DFT results

tetragonal yttrium scandium zirconium phosphide (Y2Sc2ZrP3) (space group #107)
functional: r2SCAN+rVV10
volume: 20.4 Å³/atom

tetragonal titanium vanadium silicide (TiV2Si) (space group #131)
functional: DFT-PBEsol
volume: 13.3 Å³/atom

orthorhombic K2Hg2O4 (space group #65)
functional: DFT-r2SCAN
volume: 17.9 Å³/atom

monoclinic ScCo2Pt intermetallic (space group #6)
functional: DFT-r2SCAN
volume: 14.2 Å³/atom

orthorhombic ErOHSe (space group #62)
functional: r2SCAN+rVV10
volume: 15.5 Å³/atom

monoclinic yttrium ruthenium oxide (YRuO4) (space group #13)
functional: DFT-r2SCAN
volume: 12.0 Å³/atom

orthorhombic CrAsS (space group #31)
functional: DFT-r2SCAN
volume: 17.9 Å³/atom

rhombohedral calcium zinc cobalt oxide (Ca3ZnCoO6) (space group #167)
functional: r2SCAN+U
volume: 11.3 Å³/atom

monoclinic strontium zinc antimonide (SrZnSb3) (space group #12)
functional: DFT-r2SCAN
volume: 29.9 Å³/atom

CoGa2 (space group P4/mmm)
functional: DFT (LDA)
volume: 13.4 Å³/atom

K2CoO3 (space group Cmcm)
functional: r2SCAN+U
volume: 18.0 Å³/atom

cubic strontium calcium ruthenium hydride (SrCaRuH6) (space group #216)
functional: DFT-r2SCAN
volume: 11.3 Å³/atom